First-principles data

Q: What does HSE06 hybrid DFT give for a substitutional C atom paired with a substitutional C atom (C<sub>Si</sub>–C<sub>Si</sub>) in diamond cubic elemental silicon (total magnetic moment 0 μB for q = 0 and 1 μB for q = -1) (remark: the spin is unsure; may be a broken-symmetry spin state; the pair isn't bound at some charges; such values missed their lab check)?
A: The Franck–Condon relaxation energy in charge state 0 after a vertical transition from charge state -1 is 0.09 eV, the Huang–Rhys factor for lattice relaxation after the charge-state change -1 → 0, evaluated in charge state 0 is 2.8, the effective phonon energy at charge 0, 0/-1 configuration coordinate is 34 meV, the Franck–Condon relaxation energy in charge state -1 after a vertical transition from charge state 0 is 0.08 eV, the Huang–Rhys factor for lattice relaxation after the charge-state change 0 → -1, evaluated in charge state -1 is 2.4 and the effective phonon energy at charge -1, 0/-1 configuration coordinate is 33 meV.